Simulation summary

With r²SCAN, we obtain for Zn substituting for Al at the Σ3 (112)[1-10] symmetric tilt grain boundary in NiAl with the CsCl structure (substituting for Al 3.6 Å from the boundary plane, one solute atom per 0.80 nm²) (remark: not checked against measurements) a segregation energy from a substitutional site in bulk NiAl (negative if bound) of 0.01 eV.